r²SCAN run on non-crystalline In-Ga oxide of metal composition In:Ga = 3:1, O atom (bonded to 2 In and 1 Ga; to 2 In and 2 Ga without the defect; 2.43 Å from the defect) at interstitial H (charge -1; as H on metal; nearest metals In at 1.7 Å, In at 2.1 Å, In at 2.9 Å, Ga at 3.0 Å and In at 3.6 Å) (remark: not checked against measurements; a learned potential made the glass; usually not the lowest form at this charge; includes a lasting rearrangement of the glass; without the cell's charged background, about 0.2 eV higher per unit of positive charge; with the core hole its sign may differ) finished: O 1s binding energy shift in the initial-state approximation, relative to the O mean in the pristine film = -0.54 eV, initial-state O 1s core-level shift (CLS) from the same atom's binding energy in the pristine structure = -0.32 eV
r²SCAN run on amorphous In-Ga-Zn oxide (In:Ga:Zn = 1:3:2), O atom (bonded to 1 Ga and 2 Zn; 3.59 Å from the defect) at interstitial H (charge -1; as a hydroxyl; nearest metals Zn at 2.3 Å, Zn at 2.4 Å, Ga at 2.6 Å, In at 2.6 Å and In at 3.0 Å) (remark: not checked against measurements; a learned potential made the glass; metals trap two of the electrons, and in HSE06 such forms are almost never as stable as charge +1; without the cell's charged background, about 0.2 eV higher per unit of positive charge; with the core hole its sign may differ) finished: O 1s binding energy shift in the initial-state approximation, relative to the O mean in the pristine film = 0.15 eV, initial-state O 1s core-level shift (CLS) from the same atom's binding energy in the pristine structure = 0.41 eV
r²SCAN run on non-crystalline In-Ga oxide of metal composition In:Ga = 1:1, O atom (bonded to 1 In and 2 Ga; 2.48 Å from the defect) at an O vacancy holding one H (charge -1; as H on metal; the missing O was bonded to 2 In and 1 Ga; nearest metals Ga at 1.5 Å, In at 1.8 Å, In at 2.3 Å, Ga at 3.0 Å and Ga at 3.3 Å) (remark: not checked against measurements; a learned potential made the glass; it may ionize in a larger cell; metals trap two of the electrons, and in HSE06 such forms are almost never as stable as charge +1; without the cell's charged background, about 0.2 eV higher per unit of positive charge; with the core hole its sign may differ) finished: O 1s binding energy shift in the initial-state approximation, relative to the O mean in the pristine film = 0.20 eV, initial-state O 1s core-level shift (CLS) from the same atom's binding energy in the pristine structure = -0.29 eV
r²SCAN run on non-crystalline Ga-Zn oxide of metal composition Ga:Zn = 1:1, O atom (bonded to 4 Zn; 3.50 Å from the defect) at interstitial H (charge -1; as a hydroxyl; nearest metals Zn at 2.6 Å, Ga at 2.6 Å, Zn at 2.7 Å, Zn at 2.8 Å and Ga at 2.9 Å) (remark: not checked against measurements; a learned potential made the glass; metals trap two of the electrons; without the cell's charged background, about 0.2 eV higher per unit of positive charge; with the core hole its sign may differ) finished: O 1s binding energy shift in the initial-state approximation, relative to the O mean in the pristine film = -0.22 eV, initial-state O 1s core-level shift (CLS) from the same atom's binding energy in the pristine structure = -0.36 eV
r²SCAN run on amorphous indium gallium zinc oxide with an atomic ratio of In:Ga:Zn = 2:3:1, O atom (bonded to 2 In and 1 Ga; 3.17 Å from the defect) at an O vacancy (charge 0; the missing O was bonded to 1 In, 2 Ga and 1 Zn; nearest metals In at 1.6 Å, Ga at 1.7 Å, Ga at 2.3 Å, Zn at 2.8 Å and Ga at 3.4 Å) (remark: not checked against measurements; a learned potential made the glass; with the core hole its sign may differ) finished: O 1s binding energy shift in the initial-state approximation, relative to the O mean in the pristine film = -0.66 eV, initial-state O 1s core-level shift (CLS) from the same atom's binding energy in the pristine structure = -0.16 eV
r²SCAN run on non-crystalline Ga-Zn oxide of metal composition Ga:Zn = 1:2, O atom (bonded to 1 Ga and 3 Zn; 3.30 Å from the defect) at interstitial H (charge +1; as a hydroxyl; nearest metals Zn at 2.3 Å, Zn at 2.5 Å, Ga at 2.6 Å, Zn at 2.8 Å and Ga at 2.9 Å) (remark: not checked against measurements; a learned potential made the glass; includes a lasting rearrangement of the glass; without the cell's charged background, about 0.2 eV higher per unit of positive charge; with the core hole its sign may differ) finished: O 1s binding energy shift in the initial-state approximation, relative to the O mean in the pristine film = 0.04 eV, initial-state O 1s core-level shift (CLS) from the same atom's binding energy in the pristine structure = -0.46 eV
r²SCAN run on amorphous Ga2O3, O atom (bonded to 3 Ga; 3.77 Å from the defect) at an O vacancy holding one H (charge +1; as H on metal; the missing O was bonded to 3 Ga; nearest metals Ga at 1.7 Å, Ga at 1.9 Å, Ga at 2.8 Å, Ga at 2.9 Å and Ga at 3.2 Å) (remark: not checked against measurements; a learned potential made the glass; without the cell's charged background, about 0.2 eV higher per unit of positive charge; with the core hole its sign may differ) finished: O 1s binding energy shift in the initial-state approximation, relative to the O mean in the pristine film = -0.07 eV, initial-state O 1s core-level shift (CLS) from the same atom's binding energy in the pristine structure = 0.05 eV
r²SCAN run on a-InGaZnO4 model prepared by cooling at 3 K/ps, O atom (bonded to 1 In and 3 Zn; to 2 In and 1 Zn without the defect; 2.15 Å from the defect) at an O vacancy with one H 3.6 Å away (charge -1; as H on metal; the missing O was bonded to 2 In and 1 Zn; the metals nearest to the vacant site are Zn at 1.4 Å, Ga at 1.5 Å, In at 2.4 Å, Zn at 2.9 Å and Zn at 3.5 Å) (remark: not checked against measurements; a learned potential made the glass; metals trap two of the electrons, and in HSE06 such forms are almost never as stable as charge +1; without the cell's charged background, about 0.2 eV higher per unit of positive charge; with the core hole its sign may differ) finished: O 1s binding energy shift in the initial-state approximation, relative to the O mean in the pristine film = -0.33 eV, initial-state O 1s core-level shift (CLS) from the same atom's binding energy in the pristine structure = 0.15 eV
r²SCAN run on amorphous indium gallium zinc oxide with an atomic ratio of In:Ga:Zn = 3:2:1, O atom (bonded to 3 In; 2.34 Å from the defect) at interstitial H (charge -1; as H on metal; nearest metals Ga at 1.7 Å, In at 2.1 Å, In at 2.1 Å, In at 2.9 Å and Ga at 3.2 Å) (remark: not checked against measurements; a learned potential made the glass; usually not the lowest form at this charge; without the cell's charged background, about 0.2 eV higher per unit of positive charge; with the core hole its sign may differ) finished: O 1s binding energy shift in the initial-state approximation, relative to the O mean in the pristine film = -0.23 eV, initial-state O 1s core-level shift (CLS) from the same atom's binding energy in the pristine structure = -0.28 eV
r²SCAN run on amorphous In-Ga-Zn oxide (In:Ga:Zn = 1:4:1), O atom (bonded to 1 In and 2 Ga; 3.00 Å from the defect) at interstitial H (charge -1; as a hydroxyl; nearest metals Ga at 2.4 Å, Ga at 2.5 Å, Ga at 2.6 Å, Ga at 3.0 Å and In at 3.1 Å) (remark: not checked against measurements; a learned potential made the glass; metals trap two of the electrons, and in HSE06 such forms are almost never as stable as charge +1; without the cell's charged background, about 0.2 eV higher per unit of positive charge; with the core hole its sign may differ) finished: O 1s binding energy shift in the initial-state approximation, relative to the O mean in the pristine film = -0.14 eV, initial-state O 1s core-level shift (CLS) from the same atom's binding energy in the pristine structure = 0.28 eV
r²SCAN run on non-crystalline Ga-Zn oxide of metal composition Ga:Zn = 1:5, O atom (bonded to 4 Zn; 2.89 Å from the defect) at an O vacancy (charge 0; the missing O was bonded to 1 Ga and 2 Zn; nearest metals Ga at 1.5 Å, Zn at 1.5 Å, Zn at 1.8 Å, Ga at 3.1 Å and Zn at 3.2 Å) (remark: not checked against measurements; a learned potential made the glass; with the core hole its sign may differ) finished: O 1s binding energy shift in the initial-state approximation, relative to the O mean in the pristine film = -0.04 eV, initial-state O 1s core-level shift (CLS) from the same atom's binding energy in the pristine structure = 0.07 eV
r²SCAN run on amorphous indium gallium zinc oxide with an atomic ratio of In:Ga:Zn = 2:1:2, O atom (bonded to 2 In and 2 Zn; 2.83 Å from the defect) at an O vacancy holding one H (charge +1; as H on metal; the missing O was bonded to 2 Ga and 1 Zn; nearest metals Ga at 1.7 Å, Zn at 2.1 Å, Ga at 2.8 Å, Zn at 2.9 Å and In at 3.4 Å) (remark: not checked against measurements; a learned potential made the glass; includes a lasting rearrangement of the glass; without the cell's charged background, about 0.2 eV higher per unit of positive charge; with the core hole its sign may differ) finished: O 1s binding energy shift in the initial-state approximation, relative to the O mean in the pristine film = -0.03 eV, initial-state O 1s core-level shift (CLS) from the same atom's binding energy in the pristine structure = 0.11 eV
r²SCAN run on non-crystalline In-Zn oxide of metal composition In:Zn = 5:1, O atom (bonded to 4 In; 2.41 Å from the defect) at interstitial H (charge -1; as H on metal; nearest metals In at 1.9 Å, In at 2.0 Å, In at 2.9 Å, Zn at 3.1 Å and Zn at 3.4 Å) (remark: not checked against measurements; a learned potential made the glass; usually not the lowest form at this charge; without the cell's charged background, about 0.2 eV higher per unit of positive charge; with the core hole its sign may differ) finished: O 1s binding energy shift in the initial-state approximation, relative to the O mean in the pristine film = -0.04 eV, initial-state O 1s core-level shift (CLS) from the same atom's binding energy in the pristine structure = -0.26 eV
r²SCAN run on amorphous indium gallium zinc oxide with an atomic ratio of In:Ga:Zn = 1:3:6, O atom (bonded to 2 Ga and 2 Zn; 3.11 Å from the defect) at an O vacancy (charge 0; the missing O was bonded to 4 Zn; nearest metals Zn at 1.6 Å, Zn at 1.8 Å, Zn at 1.9 Å, Zn at 2.6 Å and Ga at 3.5 Å) (remark: not checked against measurements; a learned potential made the glass; with the core hole its sign may differ) finished: O 1s binding energy shift in the initial-state approximation, relative to the O mean in the pristine film = 0.45 eV, initial-state O 1s core-level shift (CLS) from the same atom's binding energy in the pristine structure = 0.09 eV
r²SCAN run on non-crystalline In-Ga oxide of metal composition In:Ga = 2:1, O atom (bonded to 4 In; 3.40 Å from the defect) at interstitial H (charge +1; as a hydroxyl; nearest metals In at 2.3 Å, In at 2.5 Å, In at 2.8 Å, In at 2.8 Å and In at 2.8 Å) (remark: not checked against measurements; a learned potential made the glass; without the cell's charged background, about 0.2 eV higher per unit of positive charge; with the core hole its sign may differ) finished: O 1s binding energy shift in the initial-state approximation, relative to the O mean in the pristine film = 0.13 eV, initial-state O 1s core-level shift (CLS) from the same atom's binding energy in the pristine structure = 0.00 eV
r²SCAN run on amorphous indium gallium zinc oxide with an atomic ratio of In:Ga:Zn = 10:1:1, O atom (bonded to 4 In; 3.87 Å from the defect) at interstitial H (charge -1; as H on metal; nearest metals In at 1.7 Å, In at 2.0 Å, In at 3.1 Å, In at 3.5 Å and Ga at 3.7 Å) (remark: not checked against measurements; a learned potential made the glass; usually not the lowest form at this charge; without the cell's charged background, about 0.2 eV higher per unit of positive charge; with the core hole its sign may differ) finished: O 1s binding energy shift in the initial-state approximation, relative to the O mean in the pristine film = -0.51 eV, initial-state O 1s core-level shift (CLS) from the same atom's binding energy in the pristine structure = -0.10 eV